Computed values

* CaBi₂RuO₈ in #10: DFT (r2SCAN) average partial charge on calcium by Bader partitioning 1.62 e, average partial charge on bismuth by Bader partitioning 2.44 e, average partial charge on ruthenium by Bader partitioning 2.11 e, average partial charge on oxygen by Bader partitioning -1.08 e
* K3MnBrF6 in P4/mbm: r2SCAN+U net spin moment 0.3 μB/atom
* Ca2Nb2O7 in C2/m: r2SCAN shifted to the HSE06 gap direct absorption edge (α = 1 μm⁻¹) 5.83 eV, calculated blueshift of the absorption onset from the bandgap 0.12 eV, direct absorption edge (α = 10 μm⁻¹) 5.89 eV, direct absorption coefficient at 589 nm 0.00 per μm, ideal solar cell efficiency for a 0.5 μm thick absorber with direct absorption only 0.0 %
* CaCoBN in P4/nmm: DFT (r2SCAN) (ρλ)_max (worst transport axis) 924 ×10⁻¹⁶ Ω m²
* YScIr₂Ge₄ in #71: DFT (r2SCAN) C44 70.2 GPa, C55 39.6 GPa, C66 55.3 GPa
* Ni₃O₄ in #65: r2SCAN+U electron effective mass m* 0.88 mₑ
* CsRbPdS₂ in #44: r2SCAN+rVV10 magnitude of the Rb quadrupole coupling constant 15.4 MHz, max. NQR freq. (Rb) 8.20 MHz, electric field gradient Vzz at S -9.98 ×10²¹ V/m², EFG asymmetry (S) 0.35, magnitude of the S quadrupole coupling constant 16.8 MHz, max. NQR freq. (S) 8.54 MHz
* Li3Mg2AuO6 in C2/m: DFT (r2SCAN) energy offset between the first and second valence bands 0.17 eV
* Cs₃Pb₂I₂Br₅ in #139: r2SCAN+rVV10 closest Pb–Br contact distance 2.94 angstrom, closest Pb–I contact distance 3.16 angstrom, closest Cs–I contact distance 3.79 angstrom, closest Cs–Br contact distance 3.85 angstrom
* CaMnGe₂O₇ in #5: hybrid DFT (HSE06) calculated band gap 2.7 eV
* CsCoBr3 in C2/m: r2SCAN+U+rVV10 shifted to the HSE06 gap RI at 589 nm (48° from the c axis) 1.78, n (λ = 589 nm, E at 36° to a) 1.81, refractive index n along [010] at λ = 589 nm 1.86
* Bi₆MgNb₃O₁₈ in #1: r2SCAN shifted to the HSE06 gap n∞ 2.46, ion-clamped dielectric constant 6.03, refractive index at a wavelength of 589 nm 2.63, optical anisotropy Δn in the long-wavelength limit 0.134, birefringence at 589 nm 0.337, direct absorption edge (α = 1 μm⁻¹) 1.03 eV